Within r²SCAN+rVV10, C11H23Cl2NSi2Ti in P-1 is found to have a mean Bader effective charge Q$_B$ of N of -2.03 e, a mean Bader effective charge Q$_B$ of H of 0.04 e, a mean Bader effective charge Q$_B$ of Ti of 1.98 e, a mean Bader effective charge Q$_B$ of Si of 2.98 e, a mean Bader effective charge Q$_B$ of C of -0.51 e and a mean Bader effective charge Q$_B$ of Cl of -0.63 e.